First-principles data

## Cp adsorbed on Pt(111)
rev-vdW-DF2 results
shortest adsorbate-to-substrate C–Pt bond distance: 2.07 Å
length of the longest C-C bond within the adsorbed species: 1.51 Å